Calculated properties

When CsBa2Cr2F11 (I4/mmm) is calculated with r²SCAN+U, the vibrational contribution to the free energy at 50 K is 46 meV atom⁻¹, the vibrational contribution to the free energy at 100 K is 43 meV atom⁻¹, the vibrational contribution to the free energy at 200 K is 27 meV atom⁻¹, the vibrational contribution to the free energy at 298 K is 1 meV atom⁻¹, the vibrational contribution to the free energy at 600 K is -116 meV atom⁻¹ and the vibrational contribution to the free energy at 1000 K is -328 meV atom⁻¹. When WP3O9 (Cc) is calculated with r²SCAN+U (remark: without LO-TO splitting), the highest phonon wavenumber at q = 0 (without LO–TO splitting) is 1336 cm^-1. We ran DFT-r2SCAN on CuPdZr2F11 (C2/m) (remark: has imaginary modes; may be too low, without LO-TO splitting) and found that its largest phonon frequency in the Brillouin zone is 625 cm^-1. We ran DFT-r2SCAN on monoclinic V2O5 (Cc) and found that its spontaneous polarisation is 63.5 μC/cm², its ferroelectric switching barrier (upper bound) is 71.8 meV atom⁻¹, its polar double-well depth (upper bound) is 71.8 meV atom⁻¹, its ideal polarisation reversal field (upper limit) is 24.5 MV/cm and its E_nonpolar − E_polar is 71.8 meV atom⁻¹.